{"formula": "SnSi2CGe2", "sg": "Imm2", "xc": "PBEsol", "a [angstrom]": 3.614, "b lattice parameter [angstrom]": 3.837, "length of lattice vector c [angstrom]": 16.45, "calculated density [g/cm3]": 4.835, "average distance from each atom to its closest neighbor [angstrom]": 2.226, "shortest Sn–neighbor distance in the first coordination shell [angstrom]": 2.262}
{"formula": "Al3As2Sb", "sg": "P3m1", "xc": "PBE+D3(BJ)", "calculated E_g (direct) [eV]": 0.778}
{"formula": "lanthanum arsenide (LaAs)", "sg": "P63/mmc", "case": "NiAs-type starting geometry", "xc": "LDA", "remark": "doubtful", "DOS within ~0.2 eV of E_F [states/eV per atom]": 0.116}
{"formula": "KLaHf2Se6", "sg": "P4/mmm", "xc": "PBEsol", "average volume per atom [Å³ per atom]": 27.0}
{"formula": "InGaNSb", "sg": "P3m1", "case": "under biaxial strain of -2% in the (0001) plane", "xc": "PBEsol", "strain along the (0001) plane normal [%]": 1.722}
{"formula": "NbVO4", "sg": "Cmmm", "xc": "PBE", "magnetic moment [μB per atom]": 0.32}
{"formula": "Bi2RuTiO6", "sg": "R-3", "xc": "PET-OMat-S (machine-learned potential)", "average volume per atom [Å³ per atom]": 12.3}
{"formula": "In4PbI6", "sg": "Pbam", "xc": "PBE", "hole effective mass (harmonic mean over directions) [m_0]": 0.561}